The band of the umbrella of SnH3 bonded to Ge (one mode per cell) at the reacting site after the step SnH4(g) → SnH3* + H* (at the two atoms of one dimer (bare Ge and bare Ge)) on (2×1) Si(001) with H termination everywhere else (2.4 nm² supercell) was studied in r²SCAN+rVV10 (remark: not checked against measurements; this method's intensities are noisy on Si and Ge, and weak ones by twofold or more; the product may have lower forms), where its out-of-plane IR intensity per cell equals 150 km/mol.
Within GGA-PBEsol, the band of the umbrella of CH3 bonded to Si (12 modes per cell) on (101) surface of low cristobalite (SiO2) carrying 2.4 Me3SiO and 2.4 OH groups per nm² (1.6 nm² supercell) (remark: not checked against measurements; one of several forms of this termination) is found to have an out-of-plane IR intensity per cell of 90 km/mol.